DFT results

At the HSE06 hybrid DFT level, Sr2PtSnO6 (P2_1/c, no. 14) shows a calculated least direct gap of 2.23 eV, a calculated band gap with spin-orbit coupling of 2.18 eV and a calculated least direct gap with spin-orbit coupling of 2.18 eV.